At the GGA-PBEsol level, the neutral W vacancy (site 2 of 2) in TaW4Ir5 (No. 123) (40-atom cell) shows a mean density of states in a window of roughly ±0.4 eV centred on EF of 0.616 states/eV per atom.